Formula & Symmetry & Case & Theory & Remark & Result \\
\hline
P-4m2 phase of GaAlAs$_{2}$ with cadmium substituted for 3.12% of its aluminum atoms (3.4×10²⁰ dopants per cm³) & - & ordered alloy, periodic array of neutral dopants, at the undoped r2SCAN lattice, no spin-orbit coupling & DFT (r2SCAN) & not checked against measurements & number of mobile holes per impurity atom 1 \\
wurtzite GaN & - & pair made of a substitutional B impurity at the Ga site and F at an interstitial site, charge 0, C1 but nearly Cs symmetry, local vibrational mode: the 2nd highest of 7 & DFT (r2SCAN) & - & vibration angle of the defect's F atom with respect to the c-axis 72 degrees \\
amorphous In-Ga-Zn-O (In:Ga:Zn = 1:4:1) & - & O atom (bonded to 1 In and 3 Ga; 3.32 Å from the defect) at interstitial H (charge +1; as a hydroxyl; nearest metals Zn at 2.5 Å, Ga at 2.5 Å, Ga at 2.6 Å, Zn at 2.6 Å and Ga at 2.7 Å) & DFT (r2SCAN) & such values missed their lab check; a learned potential made the glass & C_Q (e²qQ/h) of ¹⁷O 4.02 MHz; EFG asymmetry parameter η 0.59 \\
polar orthorhombic HfO$_{2}$ & Pca2$_{1}$ & substitutional Al impurity at the Hf site, net spin 1 μB at charge 0 and 0 μB at charge -1 & hybrid DFT (HSE06) & the same atoms are lower as another defect; from an extrapolated curve; such barriers missed their lab check, and real ones can be far lower & Marcus barrier height for electron trapping at the defect with charge 0 2.45 eV; classical thermal barrier for hole capture from the 1D configuration-coordinate model, starting charge state -1 0.01 eV; activation barrier for capture of a hole at charge -1, Marcus model 0.02 eV \\
amorphous In-Ga-O with In:Ga = 3:1 & - & O atom (bonded to 2 In and 1 Ga; 3.47 Å from the defect) at an O vacancy holding one H (charge -1; as H on metal; the missing O was bonded to 4 In; nearest metals In at 1.7 Å, In at 2.3 Å, In at 2.4 Å, In at 2.7 Å and In at 3.2 Å) & LAK on r2SCAN geometries & such values missed their lab check; a learned potential made the glass; it may ionize in a larger cell; metals trap two of the electrons, and in HSE06 such forms are almost never as stable as charge +1 & C_Q (e²qQ/h) of ¹⁷O 4.88 MHz \\
a free-standing (110) film of 12 cation layers cut from anatase (I41/amd) TiO2 & - & with 1 HF taken up on each face per 25 Å² cell & HSE06 on r2SCAN+rVV10 geometries & not checked against measurements; these methods wrongly put other TiO2 phases below rutile & energy relative to bulk rutile (P42/mnm) and isolated HF at 0 K -78.7 meV per cation; bulk energy of the corresponding polymorph with respect to rutile (P42/mnm) -91.7 meV per cation \\
isolated Pd adatom at the A-type step (square microfacet) of Au(111) & - & - & r2SCAN+rVV10 & - & energy at the lower step edge relative to the terrace -0.913 eV \\
Al$_{2}$Pt & Fm-3m & freestanding 1.25 nm (110) film, 6 atomic layers & RPBE on rescaled r2SCAN geometries & this method missed its lab check on elements' work functions & electron work function 4.42 eV \\
the transition state of the gas-phase ligand exchange MoCp2Cl2 + BH3 → MoHCp2Cl + BH2Cl & - & singlet path & ωB97X-D3(BJ) & - & length of the forming B–Cl bond 1.92 Å; Mayer bond order of the forming B-Cl bond 0.84 \\
ferroelectric LiNbO3 & R3c & Mn on Li's site & DFT (r2SCAN) & this charge state isn't settled & Mn–O nearest-neighbour bond length for charge +6 1.68 Å; off-center displacement of Mn (charge state +6) 0.06 Å; Mn–O nearest-neighbour bond length for charge +5 1.73 Å; off-center displacement of Mn (charge state +5) 0.11 Å; Mn–O nearest-neighbour bond length for charge +4 1.81 Å; off-center displacement of Mn (charge state +4) 0.14 Å \\
bare AlN(10-10) & - & Cl atom (in Cl4Ta; bonded to Ta, and to Al of the surface; one of 3 alike) of reacted TaCl5 (split into Cl4Ta (on Al and N) and Cl (on Al)), coverage 1.08 per nm² & r2SCAN on r2SCAN+rVV10 geometries & other products may be lower & Cl Bader charge (ground state) -0.74 e; final-state Bader charge of Cl, including the core-hole charge -0.03 e; Bader electrons gained by the adsorbate upon core-hole creation (overestimates the charge transfer) 0.21; CLS_max − CLS_min for Cl 2p3/2 over like atoms (initial state) 0.13 eV \\
abstraction Sn(CH$_{3}$)$_{4}$(g) + Br(g) → Sn(CH$_{2}$)(CH$_{3}$)$_{3}$(g) + HBr(g) & - & - & ωB97X-D3(BJ) & - & ΔS of reaction at 1 bar and 298 K 57.9 J/(mol K); ΔZPE_rxn -20.3 kJ mol⁻¹ \\
first transition state in the aqueous cleavage of the Si-N bond of Si(OSiH3)3-NHSiH3 (a cluster model of silicon oxynitride) by OH⁻ with N(CH3)4⁺ & - & 3 further explicit waters, etchant at 1 mol/L, its parts already together, associative path; at this point: Si-O forms & ωB97M-V/SMD//B3LYP-D4 & - & bond order (Wiberg) of the Si–N linkage to the departing fragment 0.79; central Si atomic charge (IAO) 1.84 e; q$_{IAO}$(leaving N) -1.17 e; Wiberg bond index (WBI) for the incipient Si–O bond 0.15 \\
bare Co(0001) substrate & - & ordered monolayer of the phosphonic acid C12H11O3P (R-PO(OH)2 → RPO3H* + ½ H2, R = biphenyl-4-yl), 4.76 molecules per nm², 2 per cell & rev-vdW-DF2 & this kind of calculation missed its lab check; such tilts were far too large & average inclination of the tails to the substrate normal 2.5 degrees \\
bilayer of a-HfO$_{2}$ on top of a-Al$_{2}$O$_{3}$ & - & O atom (bonded to 4 Hf at 2.06 to 2.51 Å; 2.6 Å from the defect's centre; 4.3 Å into the amorphous HfO2 from the interface) at an O vacancy (charge -2; spin moment 2 μB; 5.1 Å into the amorphous HfO2 from the interface) in a stack & HSE06 ΔSCF & atoms' shifts narrowly missed their lab check; one small model of the interface; the mean of any spin-split line; includes a wider rearrangement of the stack & O 1s chemical shift relative to the same atom in the absence of the defect -0.37 eV \\
gas-phase dissociative ionization e⁻ + Co(EtCp)F → CoF⁺ + EtCp + 2 e⁻ & - & - & r2SCAN-D4//ωB97X-D3(BJ) & not checked against measurements & 0 K thermochemical threshold energy 12.33 eV \\